| Compound | Space group | Method | Bulk interlayer spacing [Å] | Closest interlayer contact distance [Å] |
|---|---|---|---|---|
| GaNH2 | P3m1 | r²SCAN+rVV10 | 4.64 | 2.31 |
| barium iron chloride BaFe2Cl8 | C2/c | r²SCAN+U+rVV10 | 7.12 | 3.50 |